Computed values

When an O vacancy holding one H in amorphous Ga-Zn oxide (Ga:Zn = 5:1) (mean value over the sites) is calculated with HISS + transition-state theory with r²SCAN prefactors (remark: a learned potential made the glass; not checked against measurements), the base-10 logarithm of the transition-state-theory rate (per second) of the lowest-barrier H hop between metal neighbors, q = +1, 100 °C is -8.4, the base-10 logarithm of the transition-state-theory rate (per second) of the lowest-barrier H hop between metal neighbors, q = +1, 250 °C is -2.2 and the base-10 logarithm of the transition-state-theory rate (per second) of the lowest-barrier H hop between metal neighbors, q = +1, 400 °C is 1.2.

When gaseous InF2(OCH3) is calculated with r²SCAN+rVV10, the E_dim per dimer (negative = bound) is -2.59 eV.

We ran PBE0-D3(BJ)//ωB97X-D3(BJ) on the SnO(OH)⁺ (isomerized) + OH + 2e⁻ channel in electron-impact ionization of gas-phase SnO(OH)2 (remark: not checked against measurements) and found that its thermodynamic threshold energy at 0 K is 11.57 eV.

We ran ωB97M-V//ωB97X-D3(BJ) on gaseous PdH2 (name: palladium dihydride) (remark: a species has a lower, rearranged form) and found that its spin multiplicity of the lowest electronic state is 3.

We ran r²SCAN on r²SCAN+rVV10 geometries on a surface W atom (bonded to H and 10 W, and to N of the adsorbate; 0.1 Å above the adsorbate-free surface's top heavy atom) beside reacted NH2 (split into NH (on W) and H (on W)) on bare (110)-oriented tungsten surface (coverage = 0.88/nm2) (remark: other products may be lower) and found that its Bader charge on W in the ground state is 0.44 e and its Q_Bader of W (final state, incl. core-hole charge) is -0.13 e.

When one H2O molecule in non-crystalline SiOCN with 11 atom % H (represented by Si40O40N18C10H14) (at rest in the lowest-energy site of one cell, centered 2.21 Å from the nearest atom of the pristine glass, shortest contact H–O 1.85 Å) is calculated with r²SCAN+rVV10 (remark: the glass is a bond-switching model; for the intact gas, which may also react with the glass), the 7th highest harmonic eigenfrequency of the guest with the glass immobilised is 180 cm-1, the 8th highest harmonic eigenfrequency of the guest with the glass immobilised is 150 cm-1 and the 9th highest harmonic eigenfrequency of the guest with the glass immobilised is 90 cm-1.

When W substituting for Zr (W_Zr) in monoclinic ZrO2 (net magnetization 2 μB (q = 0), 3 μB (q = -1)) is calculated with HISS, the total mass-weighted distortion ΔQ (0/-1) is 3.63 amu^½ Å and the ΔR_max between charge states 0 and -1 is 0.36 Å.

We ran B2GP-PLYP-D3(BJ)//ωB97X-D3(BJ) on the gas-phase dissociative ionization e⁻ + ScCl2(OMe) → ScCl2 + OCH3⁺ (rearranged) + 2 e⁻ (remark: not checked against measurements) and found that its thermodynamic threshold energy at 0 K is 12.47 eV.

We ran PBEsol on antipolar Hf0.5Zr0.5O2 (orthorhombic, Pbca, No. 61) with cation-site occupancies of 3.12% Y and 3.12% Gd and a compensating O-site vacancy fraction of 1.56% (zero pressure, one Hf15Zr15YGdO63 SQS) (remark: not checked against measurements; 4f levels left out) and found that its calculated energy band gap (counting any defect levels) is 3.51 eV.

When the gas-phase dissociation CH2FI → CH2F + I is calculated with r²SCAN-D4//ωB97X-D3(BJ) (remark: not checked against measurements), the BDE at 0 K is 2.15 eV.

We ran PBEsol ΔSCF on r²SCAN+rVV10 geometries on a C atom (in C4H9S; bonded to 2 H and 2 C; one of 2 alike) of reacted BuSH (split into C4H9S (on Ru) and H (on Ru)) on bare (0001)-oriented ruthenium surface (coverage = 0.99/nm2) (remark: its lab check passed, but had no case like this; other products may be lower) and found that its binding energy of the C 1s photoemission line (zero at the Fermi level, calibrated using one measured line) is 284.44 eV.

When gaseous WPhCl5⁺ (doublet, cation of: pentachloro(phenyl)tungsten) is calculated with ωB97X-D3(BJ), the center-to-ligand W-C separation is 2.203 Å, the center-to-ligand d_min(W–Cl) is 2.237 Å, the longest center-to-ligand W–Cl distance is 2.341 Å, the narrowest C–W–Cl angle is 65 degrees, the largest carbon–tungsten–chlorine bond angle is 152 degrees and the smallest angle between two W–Cl bonds at the same W atom is 87 degrees.